First-principles data

trigonal K2NaAg3C6N6 (P-31m), neutral sodium-on-silver antisite defect (Na_Ag), pure-element reservoirs, 36-atom supercell
functional: r²SCAN+rVV10
defect formation enthalpy ΔHf: -1.32 eV

monoclinic CaZn3Ge2 (C2/m), (110) facet, 7.8 Å slab
functional: r²SCAN
average DOS within approximately ±0.2 eV of the Fermi level: 0.205 states/eV per atom

orthorhombic NbPtGe (Pnma), (010) facet, 9.8 Å slab
functional: r²SCAN
avg. NN distance rNN: 2.527 Å
slab thickness between the outermost nuclei: 8.394 Å
minimum atomic pair distance r_min: 2.399 Å

HfZr3Co4Ni4Zn4 (P-43m)
functional: GGA-PBEsol
formation energy from the elements: -0.34 eV/atom

tetragonal LaY2In (I-4m2)
functional: MACE-MPA-0 (machine-learned potential)
elastic stiffness c44: 30.72 GPa
Voigt-Reuss-Hill Poisson ratio ν_VRH: 0.246
vL (polycrystal): 3.565 km/s
polycrystalline shear wave velocity: 2.068 km/s
Debye temperature derived from elastic moduli: 219.8 K

monoclinic SrPt2As2 (P21/c), (010) facet, 6.7 Å slab
functional: r²SCAN
surface formation energy: 0.74 J/m^2

ScHfCu (P4/nmm), (100) surface, 4.7 Å film
functional: r²SCAN
E_vac − EF: 3.60 eV

monoclinic Co4Al5Si (C2/m), (010) facet, 5.9 Å slab
functional: r²SCAN-L
average DOS within approximately ±0.2 eV of the Fermi level: 0.713 states/eV per atom

In3Ga2AlAs6 (Pmm2), neutral As vacancy (site 2 of 4), 24-atom cell, from the pure elements
functional: r²SCAN+SOC
remark: doubtful: it includes the strain energy of another functional's geometry
defect formation enthalpy ΔHf: 3.04 eV

Pd2Au6Al (C2/m), (100) surface, 21.1 Å film
functional: HISS
theoretical bandgap energy: 0.00 eV

Sc5AsSe5 (C2/m), (100) surface, 5.7 Å film
functional: r²SCAN
surface formation energy: 1.37 J/m^2

TiCoNi2Al2, (010) slab, about 12 Å thick, orientation given in the ordered crystal's axes, with germanium in place of the outermost aluminum
functional: MS1
E_vac − EF: 4.73 eV

monoclinic Sr10Si10O (C2/m), neutral nitrogen in an interstitial position (N_i), pure-element reservoirs, 42-atom supercell
functional: vdW-DF3-opt2
remark: doubtful: it includes the strain energy of another functional's geometry
defect formation enthalpy ΔHf: -1.33 eV

orthorhombic Rh5In6 (Immm), (001) facet, 13.6 Å slab
functional: HSEsol
theoretical bandgap energy: 0.00 eV

tetragonal SrMg5Y4 (P4/mmm), lutetium dopant on an yttrium site (Lu_Y) (next to 8 Mg and 6 Y), 1 out of 16
functional: GGA-PBEsol
average DOS within approximately ±0.4 eV of the Fermi level: 1.006 states/eV per atom

cubic Nb6IrAu (Pm-3)
functional: r²SCAN
formation energy from the elements: -0.31 eV/atom